First-principles data

| crystal | case | theory | remark | result |
|---|---|---|---|---|
| H-covered Si(111) with one adatom bound to each topmost Si | etch step (*Si)3Si(OH) + H2O(g) → (*Si)2Si(OH)2 + *SiH (H2O breaking the Si-Si back bond), supercell cross-section 1.15 nm² | HSE06-D3(BJ)//r²SCAN+rVV10 | r2SCAN+rVV10 missed its lab check on barriers | E(TS) − E(adsorbed reactants) 2.07 eV; saddle-point energy relative to the separated-reactant asymptote 1.62 eV; reverse barrier 1.65 eV |
| a-SiO2, surface OH number density = 4.1 per nm² | etch step (*O)2SiF2 + HF(g) + HF(g) → (*O)SiF3 + *OH + HF(g) (HF breaking the Si-O back bond, with a second HF as the proton's relay), Si site, starting bonds (Å): F 1.58, F 1.58, O 1.59, O 1.61, cell 1.45 nm² | ωB97M-V//r²SCAN+rVV10 | r2SCAN+rVV10 missed its lab check on barriers; one patch of a glass that a learned potential made; one site of one small amorphous model; the reference surface relaxed to a lower form; the surface is metastable, as it has a lower form | forward activation barrier starting from the adsorbed reactant 0.94 eV; saddle-point energy relative to the separated reactants -0.06 eV; reverse activation barrier relative to the adsorbed products 0.87 eV |
| Si(111)-2×2 with adatoms, otherwise clean | reaction CH3* + H* → CH4(g) (recombinative desorption) at an adatom and the nearest rest atom (Si-CH3 and Ge-H), periodic surface cell, 1.54 nm² | HSE06-D3(BJ)//r²SCAN+rVV10 | r2SCAN+rVV10 missed its lab check on barriers | activation energy barrier (E_a) 3.05 eV; E_a,rev (from adsorbed products) 1.98 eV |